Simulation summary

| Compound | Symmetry | System | Theory | Remark | Result |
|---|---|---|---|---|---|
| Zr2NbCN2 | P-3m1 | - | LAK | - | electronic density of states near the Fermi level (within about 0.2 eV) 0.301 states/eV per atom |
| AlInP₂ | R-3m | - | DFT-PBE | - | electronic density of states near the Fermi level (within about 0.2 eV) 0.505 states/eV per atom; Fermi-surface average of vF 5.624 10⁵ m/s |
| L10 titanium monoaluminide | - | +3% biaxial strain in the (001) plane | DFT-PBE | - | electronic density of states near the Fermi level (within about 0.2 eV) 0.922 states/eV per atom; Fermi-surface average of vF 3.629 10⁵ m/s |
| β-lithium aluminide | Fd-3m | +3% uniaxial strain along [111] | PBE+D4 | - | electronic density of states near the Fermi level (within about 0.2 eV) 0.176 states/eV per atom; Fermi-surface average of vF 5.777 10⁵ m/s; E_strain 4.833 meV atom⁻¹; applied uniaxial stress (σ > 0 for tension) 3.400 GPa |
| rhombohedral Bi | R-3m | at 2 GPa | DFT (LDA) | doubtful | electronic density of states near the Fermi level (within about 0.2 eV) 0.049 states/eV per atom |
| CuMgO₂ | R3m | - | DFT-r2SCAN | - | electronic density of states near the Fermi level (within about 0.2 eV) 0.704 states/eV per atom; Fermi-surface average of vF 1.985 10⁵ m/s |
| LiAgGe | P63mc | on the lattice of LiGaGe | DFT-r2SCAN | - | electronic density of states near the Fermi level (within about 0.2 eV) 0.379 states/eV per atom; isotropically averaged Drude plasma energy 6.921 eV; bare in-plane plasma frequency ωp,ab 6.827 eV; c-axis Drude plasma frequency 7.104 eV; product of resistivity and electron mean free path, averaged over directions 9.520 10⁻¹⁶ Ω m²; ρ0λ within the basal plane 9.916 10⁻¹⁶ Ω m² |
| TaSb₂ (tantalum diantimonide) | I4/mcm | - | DFT-PBEsol | - | electronic density of states near the Fermi level (within about 0.2 eV) 0.607 states/eV per atom; isotropically averaged Drude plasma energy 4.346 eV; bare in-plane plasma frequency ωp,ab 3.981 eV; c-axis Drude plasma frequency 4.997 eV; product of resistivity and electron mean free path, averaged over directions 13.40 10⁻¹⁶ Ω m²; ρ0λ within the basal plane 16.32 10⁻¹⁶ Ω m² |